Computed values

* interphase-boundary diffusion of Si along coincidence-matched Rh(111)/N-terminated WC-prototype TaN(0001), 16:13 supercell match, relative rotation 13.9°, with the strain (1.5% and 1.5%) applied to TaN: r2SCAN (remark: this method missed its lab check; an idealized interface) sum of migration energy along [-101] and any defect formation energy 1.89 eV, sum of migration energy along [1-21] and any defect formation energy 1.89 eV, activation energy difference relative to bulk diffusion, along the easiest direction -0.96 eV, E_a,gb(min) − E_a,bulk + ΔE_seg -1.24 eV